Hf3ZrTiSe10 (space group Cm, #8), atomically thin sheet, 1 layer / r2SCAN+D3(BJ) / formation energy -1.41 eV atom⁻¹
Te2Br (space group Pnma), Sb substituting for Te (site 1 of 4), 1 in 32 / r2SCAN+D3(BJ) / a-axis lattice constant 14.84 angstrom / b-axis length 4.020 angstrom / unit-cell parameter c 13.34 angstrom / ⟨dNN⟩ (dopant site, 4-fold coordination) 2.910 angstrom / atomic volume change ΔΩ/Ω0 -1.199 %
SnF3 (space group Fm-3m, #225), lead substituting for tin (Pb_Sn) (site 2 of 2), 1 in 8 / mBEEF / calculated width of the largest electronic gap close to EF 3.230 eV / calculated energy of the lowest unoccupied state relative to the highest occupied state 3.230 eV
Al3N2P (space group Cm, #8), germanium substituting for aluminum (Ge_Al) (site 5 of 6), 1 in 36 / DFT (r2SCAN) / a-axis lattice constant 12.47 angstrom / b-axis length 3.346 angstrom / unit-cell parameter c 7.991 angstrom / ⟨dNN⟩ (dopant site, 2-fold coordination) 1.896 angstrom / atomic volume change ΔΩ/Ω0 0.491 %